DFT results

HSE06 predicts that Cs$_{2}$CuMnI$_{2}$Cl$_{4}$ (Fmmm) (remark: doubtful: it includes the strain energy of another functional's geometry) has an energy relative to the composition-weighted average of Cs$_{2}$CuMnCl$_{6}$ and Cs$_{2}$CuMnI$_{6}$ in their I4/mmm forms of -5.025 meV/atom.